r2SCAN predicts that the (11-20) surface of Ti4C3Bi (R-3m) (4.7 Å film) has a surface energy of 2.46 J/m^2.
r2SCAN+D3(BJ) gives a neutral H vacancy (site 2 of 3) in RbHSeO4 (P1) (42-atom cell) a total spin moment ms of the cell of 1 μB and a maximum site-projected spin moment of 0.538 μB.
r2SCAN gives the lanthanum iridium oxide La4IrO7 (C2/m, No. 12) a unit cell dimension a of 13.62 Å, a cell length b of 3.936 Å and a length of lattice vector c of 9.493 Å.
PBEsol predicts that a (100) film of calcium cobalt arsenide CaCo4As2 (film thickness ~14 Å, plane indexed on the ordered lattice, Sb replacing the outermost As atoms) has an electron work function of 4.51 eV.